DFT results

crystal & space group & system & method & result & measured \\
\hline
W3Mn3B4 & Amm2 & - & r2SCAN & magnetic moment 0.00 μ_B/atom & - \\
Cu$_2$SiTe$_3$ & C222$_1$ & - & HSE06 with spin-orbit coupling & ΔE$_g$ (smallest vertical gap minus band gap, HSE06 with SOC) 0.02 eV; E$_g$(HSE06) − E$_g$(HSE06+SOC) 0.24 eV & - \\
Mn$_3$Ni$_8$Cu$_2$Ga$_3$ & P4/mmm & - & r2SCAN & energy above the lowest-energy combination of other phases 25 meV/atom; electronic density of states at the Fermi level N(E$_F$) 0.41 per eV per atom & - \\
ScCrS$_3$ & P6$_3$22 & - & HSE06+D3 & volume per atom 18.4 Å³ per atom & - \\
Cs$_2$LiGdBr$_6$ & Fm$\bar{3}$m & - & PBE & maximum on-site magnetic moment 6.89 μB; μ_0M_s 0.23 T; min(E$_{non}$-FM) − E$_{FM}$ 0.0 meV per magnetic atom & - \\
Pt$_2$CuGa$_3$ & P$\bar{4}$m2 & - & a learned potential, which relaxed it where DFT didn't & equilibrium volume predicted by a machine-learned interatomic potential 16.81 Å³ per atom; energy of formation from structural optimisation using only a machine-learning force field -0.437 eV per atom; ML-potential energy above competing phases at the potential's own optimised structure 115 meV/atom & - \\
PbSnSeS & Pmn2$_1$ & - & HSE06 & calculated band gap 1.22 eV & - \\
MgCoMnF$_6$ & Cmm2 & - & r²SCAN+U & volume per atom 11.9 Å³ per atom & - \\
Au3HgHoPd3 & No. 166 & - & vdW-DF3-opt2 & formation energy per atom -0.46 eV per atom & - \\
Fe$_2$Ga$_5$Cl$_9$ & I4mm & - & r²SCAN+rVV10 & D$_{calc}$ 3.54 g/cm3; cohesive energy E$_c$ 3.20 eV per atom & - \\
Cu$_5$ScS$_4$ & C2/m & - & HSE06 & calculated smallest valence-to-conduction band separation at the same k-point 1.56 eV & - \\
Zr$_2$FeNi$_3$ & R$\bar{3}$m & - & r2SCAN & magnetic moment 0.42 μ_B/atom & - \\
CrCl3 & P63/mcm & - & r²SCAN+rVV10 & D$_{calc}$ 2.83 g/cm3; energy above the lowest-energy combination of other phases 42 meV/atom; cohesive energy E$_c$ 3.47 eV per atom & CrCl3 (hexagonal): density 2.87 g/cm³ (298 K); CrCl3 (phase not stated): cohesive energy 3.19 eV per atom (heats of formation) \\
LiV$_2$F$_5$ & I4$_1$/amd & - & r²SCAN+U & formation energy per atom -2.95 eV per atom & - \\
LuAuSi & F$\bar{4}$3m & - & r2SCAN & D$_{calc}$ 10.50 g/cm3; energy above the lowest-energy combination of other phases 107 meV/atom; cohesive energy E$_c$ 4.86 eV per atom & - \\
Sr3H5 & P63/mcm & no spin & r2SCAN & volume per atom 16.0 Å³ per atom & - \\
La2Cu9Ga8 & R-3m & - & r2SCAN & volume per atom 15.4 Å³ per atom & - \\
beta-Mg$_3$As$_2$ & - & - & diffusion Monte Carlo on cohesion (with LDA's fixed nodes) & diffusion Monte Carlo cohesive energy 2.83 eV per atom & - \\
Mn$_2$F$_5$ & C2/m & - & PBEsol+U & static dielectric constant 7.0 & - \\
BiRhSe & P213 & - & r²SCAN+rVV10 & bulk modulus B$_0$ 117 GPa & - \\
NiSO4·H2O & C2/c & - & PBE & D$_{calc}$ 3.21 g/cm3; energy above the lowest-energy combination of other phases -30 meV/atom; cohesive energy E$_c$ 4.22 eV per atom & density 3.357 g/cm³ (monoclinic, 293 K, X-ray density, powder X-ray diffraction) \\
BiCuMo2O8 & I-4 & - & r²SCAN+rVV10 & calculated band gap 1.05 eV & - \\
Ba$_3$SbI$_3$ & Pm$\bar{3}$m & - & r²SCAN+rVV10 & D$_{calc}$ 4.47 g/cm3; energy above the lowest-energy combination of other phases 7 meV/atom; cohesive energy E$_c$ 3.80 eV per atom & - \\
K$_2$SnBr$_6$ & P$\bar{3}$1m & - & r²SCAN+rVV10 & D$_{calc}$ 3.52 g/cm3; energy above the lowest-energy combination of other phases 116 meV/atom; cohesive energy E$_c$ 2.82 eV per atom & K2SnBr6 (phase not stated): density 3.783 g/cm³ \\